First-principles data

PBE predicts that pyrophanite (MnTiO3) ([1-100]–[11-20] shear strain: +2.25%) has an average nearest-neighbor distance ⟨dNN⟩ of 1.930 Å, a shortest Ti–X distance (X in the first shell) of 1.887 Å and a maximum distance from Ti to its first-shell neighbors of 2.128 Å.
r2SCAN predicts that monoclinic Cd1 S1 Se1 Zn1 (space group Pm) (uniaxial strain ∥ [010]: +2%, transverse dimensions constant) has an average nearest-neighbor distance ⟨dNN⟩ of 2.446 Å, a shortest Cd–X distance (X in the first shell) of 2.546 Å and a maximum distance from Cd to its first-shell neighbors of 2.650 Å.
PBEsol predicts that tetragonal WO3 (space group P4/nmm) (+1.5% biaxial (001) strain at constant perpendicular cell length) has an average nearest-neighbor distance ⟨dNN⟩ of 1.853 Å, a shortest O–X distance (X in the first shell) of 1.780 Å and a maximum distance from O to its first-shell neighbors of 1.925 Å.
PBE gives trigonal La1 O3 Sc1 (space group P-3m1) (same cell size and shape as LaYO3) an average nearest-neighbor distance ⟨dNN⟩ of 2.271 Å and a mean Sc-site bond distance (CN = 4) of 2.199 Å.